Simulation summary

| Crystal | Symmetry | Theory | Result |
|---|---|---|---|
| Sr2Zn2Sn3 | Cmcm | r2SCAN | absorption cross section per particle volume (C_abs/V) for a small sphere immersed in water, 400 to 700 nm 15 μm²/μm³; absorption cross section per particle volume (C_abs/V) for a small sphere immersed in water, 700 to 1350 nm 4.7 μm²/μm³ |
| LaAg3In2 | Cmmm | r2SCAN | bulk modulus 77 GPa |